{"compound": "the reaction PH* → H* + P* on Al-terminated Ni2Al3(10-11)", "method": "RPBE//rev-vdW-DF2", "transition-state energy relative to the adsorbed reactant [eV]": 0.40}
{"compound": "hafnium oxide (HfO2)", "space_group": "Pca2_1, orthorhombic", "system": "H_i-H_i pair, charge -2, C1 symmetry, local vibrational mode: the 2nd highest of 6", "method": "RPBE at r2SCAN's lattice", "harmonic wavenumber for a supercell of 96 lattice sites with single-k-point sampling [cm-1]": 1587}
{"compound": "hydroxylated (111) surface of bixbyite Y2O3 with a bridging OH density of 3.1 nm⁻²", "system": "band of the bend of OH bonded to three Y (the higher in wavenumber of 2 such; one mode per cell) at the reacting site after the step O-H* + MoO2Cl2 → O-MoO2Cl* + HCl, cell area 1.9 nm²", "method": "r2SCAN+rVV10", "remark": "such values missed their lab check in r2SCAN+rVV10; the product may have lower forms", "harmonic frequency ω [cm-1]": 613, "harmonic wavenumber with deuterium substituted for hydrogen [cm-1]": 449}
{"compound": "alpha-Al2O3", "space_group": "R-3c", "system": "Ge on Al's site next to La on Al's site, charge 0, spin 1/2, about C1 symmetry, nucleus: La with 9 O at 2.14 to 2.88 Å, part of the defect, 3.31 Å from the atom with the most spin", "method": "HSE06", "remark": "this charge is never the stable one", "integrated spin magnetization in the atom's Voronoi volume [electrons]": 0.001, "f-electron spin density integrated over the atomic PAW sphere [electrons]": 0.001}
{"compound": "isolated Mn adatom on Ta(110) under 3% biaxial compressive strain", "method": "r2SCAN+rVV10", "dTS(ad–Ta), shortest, lowest-barrier hop [Å]": 2.66, "Δz from the clean surface's topmost atom, at the saddle point of the hop with the lowest activation energy [Å]": 2.17, "atoms-in-molecules (AIM) charge at the saddle point of the minimum-barrier hop [e]": 0.12, "adatom spin moment magnitude (Hirshfeld) at the lowest-barrier hopping saddle point [μ_B]": 4.49}
{"compound": "Si2H6* dissociation into SiH3SiH2* and H* on Si-terminated Mo3Si(110) with 8.9 preadsorbed Cl atoms per nm²", "system": "surface cell area 1.35 nm²", "method": "optB88-vdW//rev-vdW-DF2", "remark": "the same calculation in rev-vdW-DF2 missed its lab check on clean surfaces' barriers; the layer rearranges into a higher form than its reference, and a lower one may exist; no saddle, and the path may rise further", "peak energy of the proposed pathway relative to the adsorbed products at infinite separation [eV]": 0.45, "E_max(proposed path) − E(gas-phase reactant) [eV]": 0.90}
{"compound": "the reaction Ir(EtCp)(chd)* → Ir(chd)* + (EtCp)* on Ir(111) precovered with 7.4 O per nm²", "system": "1.61 nm² cell, chd: 1,3-cyclohexadiene", "method": "harmonic transition-state theory on rev-vdW-DF2", "remark": "this method missed its lab check on clean surfaces' barriers; any barrier to entering the layer is left out; only an estimate, as no saddle converged; may be too fast, as any rise to the separated fragments isn't counted", "base-10 logarithm of the reaction probability per incident gas molecule at 300 °C, if not blocked by the layer": -2.3}
{"compound": "TaB2", "space_group": "P6/mmm", "system": "Rh on B's site", "method": "r2SCAN", "remark": "not checked against measurements; the ideal crystal is unstable in this method", "Rh impurity formation energy, referenced to bulk Rh and bulk B [eV]": 1.11}
{"compound": "boron nitride (BN)", "space_group": "F-43m, cubic", "system": "Mg_B-Si_B pair, charge +1, spin 1/2, about Cs symmetry, nucleus: Si with 4 N at 1.65 to 1.69 Å, part of the defect, 4.29 Å from the atom with the most spin", "method": "r2SCAN on HSE06 geometries", "remark": "the isotropic part lacks core polarization", "²⁹Si Fermi contact term [MHz]": 1.22, "axial component b of the ²⁹Si hyperfine tensor (A∥ = a + 2b) [MHz]": -0.38}
{"compound": "gaseous As(SMe)3", "system": "name: tris(methanethiolato)arsine", "method": "ωB97M-V//ωB97X-D3(BJ)", "remark": "not checked against measurements", "IE_v [eV]": 8.46, "adiabatic IP [eV]": 8.10, "electron affinity (adiabatic) [eV]": 0.41, "vertical detachment energy of the anion [eV]": 1.68}
{"compound": "amorphous In-Zn oxide (In:Zn = 2:1)", "system": "O atom (bonded to 1 In and 3 Zn; 2.74 Å from the defect) at an O vacancy holding one H (charge +1; as H on metal; the missing O was bonded to 1 In and 2 Zn; nearest metals Zn at 1.9 Å, In at 1.9 Å, Zn at 2.4 Å, In at 3.4 Å and In at 3.5 Å)", "method": "r2SCAN", "remark": "such values missed their lab check; a learned potential made the glass", "¹⁷O quadrupole coupling constant (C_Q) [MHz]": 3.89, "η (EFG)": 0.59}
{"compound": "reaction Ta((CH3)3CN)(N(CH3)2)3* → Ta(CH3C(CH2)(CH3)N)(N(CH3)2)3* + H* on N-terminated ε-TaN(10-11)", "method": "RPBE//rev-vdW-DF2", "transition-state energy relative to the adsorbed reactant [eV]": 0.68, "transition-state energy referenced to the vapor-phase reactant [eV]": -0.36}
{"compound": "ordered Hf0.5Zr0.5O2", "space_group": "Pc, monoclinic", "system": "Co_Hf, polar orthorhombic phase, Hf and Zr in alternate (001) planes, charge -2, spin 3/2, about C1 symmetry, nucleus: Zr with 7 O at 1.98 to 2.29 Å, 3.6 Å from the atom with the most spin", "method": "r2SCAN on HSE06 geometries", "remark": "hardly checked against measurements for such a metal; the isotropic part lacks core polarization; in a test radical the isotropic part was over 25% off the all-electron value", "axial hyperfine parameter b of ⁹¹Zr (defined by A∥ = a + 2b) [MHz]": 0.21}
{"compound": "Al2O3 layer on the (0001) surface of Al0.25Ga0.75N", "system": "O atom (bonded to 3 Al at 1.84 to 1.86 Å; 2.7 Å from the defect's centre; 5.0 Å into the amorphous Al2O3 from the interface at the Ga face (0001) of Al0.25Ga0.75N) at an O vacancy (charge +2; 3.6 Å into the amorphous Al2O3 from the interface at the Ga face (0001) of Al0.25Ga0.75N) in a stack", "method": "r2SCAN ΔSCF on HSE06 geometries", "remark": "atoms' shifts narrowly missed their lab check; one small model of the interface; the glass has partly ordered; includes a wider rearrangement of the stack", "O 1s CLS vs. the same atom with the defect absent [eV]": 1.32}
{"compound": "the reaction Mo(N(CH3)2)4* → Mo(N(CH3)2)3* + N(CH3)2* on Si-terminated tetragonal MoSi2(112) precovered with 4.8 CH3 per nm²", "system": "1.65 nm² cell", "method": "RPBE//rev-vdW-DF2", "remark": "the surface itself rearranges; the layer rearranges into a higher form than its reference, and a lower one may exist; DFT didn't follow the whole path", "transition-state energy referenced to the vapor-phase reactant [eV]": 5.47}
{"compound": "GaAs (F-43m) with Mn replacing 3.12% of the Ga atoms (6.9×10²⁰ cm⁻³)", "system": "neutral dopants in a periodic supercell, lattice constants fixed at the undoped r2SCAN values, -43m site symmetry, without SOC", "method": "LAK on r2SCAN geometries", "remark": "the same calculation in HSE06 missed its lab check; the Fermi level is uncertain", "increase in the optical absorption threshold energy [eV]": 0.125}
{"compound": "cubic scandium oxide", "system": "Ni_Sc, substitutional site 8a, coordination number 6 with O ligands, mean bond length at the site 2.12 Å", "method": "DD-RSH-CAM", "remark": "a further charge may be stable; this method missed its lab check", "q_min (lowest stable charge state) [e]": -1}
{"compound": "a-InZnO (In:Zn = 5:1)", "system": "In atom (with a share of the trapped electrons; neighbours O at 2.07, 2.15, 2.23 and 2.28 Å; nearest metal In at 2.83 Å; 3.31 Å from the defect) at interstitial H (charge -1; as a hydroxyl; nearest metals In at 2.6 Å, In at 3.0 Å, In at 3.0 Å, In at 3.3 Å and In at 3.3 Å)", "method": "HSE06 on r2SCAN geometries", "remark": "such values missed their lab check, which had only other elements; a learned potential made the glass; the structure isn't a minimum in HSE06; it may ionize in a larger cell; metals trap two of the electrons, and in HSE06 such forms are almost never as stable as charge +1; includes a lasting rearrangement of the glass; the sign means little, as η is near 1", "indium-115 quadrupolar coupling C_Q [MHz]": -323, "η (EFG)": 0.87}
{"compound": "wurtzite AlN", "space_group": "P63mc", "system": "Ge on Al's site next to Ge on Al's site, charge +1, spin 1/2, about Cs symmetry, nucleus: Al with 4 N at 1.88 to 1.90 Å, 3.16 Å from the atom with the most spin, mean of 2 alike", "method": "PBEsol on HSE06 geometries", "remark": "this charge is never the stable one; the isotropic part lacks core polarization", "a_iso(²⁷Al) [MHz]": 16.3, "²⁷Al anisotropic hyperfine constant b (A∥ = a + 2b) [MHz]": 0.76}
{"compound": "cubic diamond (carbon)", "system": "As_C-V_C pair, μ_tot(q = 0) = 1 μB, μ_tot(q = -1) = 0 μB", "method": "HISS", "remark": "this method missed its lab check", "acceptor ionization energy (0/-1) [eV]": 1.54, "acceptor level (0/-1) below Ec [eV]": 4.48}
{"compound": "gaseous AlMe2(iBu)", "system": "name: isobutyldimethylaluminium", "method": "G0W0@ωB97X-D3(BJ)//ωB97X-D3(BJ)", "remark": "not checked against measurements", "BE of occupied level 8 (levels counted from the highest, degeneracies grouped) [eV]": 13.6, "BE of occupied level 9 (levels counted from the highest, degeneracies grouped) [eV]": 13.8, "BE of occupied level 10 (levels counted from the highest, degeneracies grouped) [eV]": 14.5, "BE of occupied level 11 (levels counted from the highest, degeneracies grouped) [eV]": 15.0, "BE of occupied level 12 (levels counted from the highest, degeneracies grouped) [eV]": 15.8, "BE of occupied level 13 (levels counted from the highest, degeneracies grouped) [eV]": 18.6}
{"compound": "Ge vacancy near the SiO2/strained Si0.5Ge0.5(001) interface (in-plane lattice parameter of Si)", "system": "depth in Si0.5Ge0.5 = 9.0 Å relative to interface 2, first-shell neighbours 2×Ge, 2×Si", "method": "HISS", "remark": "one site in one model; a nearby site is lower; a lower state of another sort isn't counted; the defect moves or rebonds away from this site; not converged with the cell's size; the same calculation in HSE06 missed its lab check", "effective correlation energy U_eff at charge state -2 [eV]": 0.64, "effective correlation energy U_eff at charge state -3 [eV]": 0.30}
{"compound": "hexagonal lanthanum oxide", "system": "Cr_La, μ_tot(q = -2) = 5 μB, μ_tot(q = -3) = 4 μB", "method": "DD-r2SCAN", "remark": "one charge is never the lowest (negative U); the spin is unsure; it has rearranged away from the named sites; the host also self-traps holes; such values missed their lab check", "PL FWHM (0 K, hole capture, initial charge -3) [eV]": 0.37}
{"compound": "an extra Rh atom in amorphous SrTiO3", "system": "charge +2, Fermi level at mid-gap, mean over cells' lowest sites", "method": "r2SCAN+rVV10 on r2SCAN geometries", "remark": "not checked against measurements; a learned potential made the glass", "incorporation energy with respect to bulk Rh [eV]": 1.54, "dissolution energy with respect to a free Rh atom [eV]": -4.25}
{"compound": "a free-standing (001) film of 6 cation layers cut from monoclinic (P21/c) Hf0.5Zr0.5O2", "system": "Hf and Zr in alternate planes, 2×1 cell, bare, doped with 2 Y for Hf and 1 O vacancy per 53 Å² cell, dopants in the outermost cation layer at the face with the lower vacuum level before doping", "method": "PBEsol on r2SCAN+rVV10 geometries", "remark": "the same calculation in r2SCAN+rVV10 missed its lab check", "segregation energy ΔE_seg (zero for Y at the film centre, negative = more stable) [eV per Y]": -0.769}
{"compound": "a-InGaO (In:Ga = 1:5)", "system": "O atom (bonded to 1 In and 2 Ga; 3.28 Å from the defect) at an O vacancy (charge 0; the missing O was bonded to 3 Ga; nearest metals Ga at 1.7 Å, Ga at 2.2 Å, Ga at 2.2 Å, Ga at 3.4 Å and Ga at 3.5 Å)", "method": "LAK on r2SCAN geometries", "remark": "such values missed their lab check; a learned potential made the glass; includes a lasting rearrangement of the glass", "¹⁷O quadrupole coupling constant (C_Q) [MHz]": 4.38}
{"compound": "COOH(ads) on Ru(10-15) at a preadsorbed TMM coverage of 2.2 nm⁻²", "system": "1.35 nm² cell, tmm: trimethylenemethane", "method": "r2SCAN+rVV10//rev-vdW-DF2", "remark": "the same calculation in rev-vdW-DF2 missed its lab check on clean surfaces; the layer rearranges into a lower form than its reference; the search may have missed a lower arrangement of the layer", "ΔE_form with H2O, CH4 and H2 gases as the energy reference [eV]": 1.00, "adsorption energy relative to that on the clean surface (positive = destabilized) [eV]": 0.13}
{"compound": "saddle point for the gas-phase SiF4 + CH3SH → SiF3SCH3 + HF protonolysis reaction", "system": "on the singlet potential energy surface", "method": "ωB97X-D3(BJ)", "Si-F distance (breaking bond) [Å]": 1.91, "Mayer bond order for the Si-F bond being cleaved": 0.61, "H-S distance (breaking bond) [Å]": 1.57, "Mayer bond order for the H-S bond being cleaved": 0.57, "forming Si–S bond length [Å]": 2.23, "MBO of the forming Si–S bond": 0.89}
{"compound": "amorphous In-Ga-Zn-O (In:Ga:Zn = 3:2:1)", "system": "H atom (neighbours In at 1.93 Å (which has 5 O), In at 2.22 Å (5 O), In at 2.23 Å (5 O); nearest O at 2.61 and 2.66 Å) at an O vacancy holding one H (charge +1; as H on metal; the missing O was bonded to 3 In and 1 Ga; nearest metals In at 2.1 Å, In at 2.3 Å, In at 2.3 Å, Ga at 2.4 Å and Ga at 3.7 Å)", "method": "r2SCAN", "remark": "such values missed their lab check, which had only other elements; a learned potential made the glass", "²H quadrupole coupling C_Q (eQV_zz/h) [MHz]": 0.020, "η (EFG)": 0.48}
{"compound": "interstitial N at the coincidence interface of Si-terminated CoSi2(111) with Ti(0001)", "system": "one solute atom per 0.86 nm², matched at 7:12 surface cells, rotated by 10.9°, Ti strained by -2.2% and -2.2%", "method": "RPBE", "remark": "not checked against measurements; an idealized interface, with no sites tried inside the Ti; the partner has distorted; it has slipped into the other material's first layer; the interface was relaxed in a higher electronic state", "segregation energy from its most stable form, which pushes one Co off its site into an interstice, in bulk CoSi2 (negative if bound) (most stable site) [eV]": -5.00}
{"compound": "the reactant complex of the gas-phase protolysis TiH2F2 + H2 → TiH3F + HF", "system": "singlet", "method": "PW6B95-D3(BJ)//ωB97X-D3(BJ)", "remark": "not checked against measurements", "ΔH(298 K) relative to separated reactants [kJ mol⁻¹]": -0.6}
{"compound": "pristine Al(111)", "system": "Sn atom (bonded to 2 N, and to Al of the surface) of intact adsorbed Sn(NMe2)4, surface concentration Γ = 0.91 nm⁻²", "method": "r2SCAN+rVV10", "remark": "partly dissociated, with a bond stretched by over 18%; at best metastable, as a reacted form is lower", "tin–nitrogen bond length [Å]": 2.07, "Sn–Al bond length to the surface [Å]": 2.99, "height relative to the topmost heavy atom of the surface before adsorption [Å]": 2.8}